Calculated properties

- ErS₂ (space group P2₁/c), at T = 300 K: r²SCAN phonon frequency below which 50% of the heat is carried 48 1/cm, phonon frequency below which 90% of the heat is carried 133 1/cm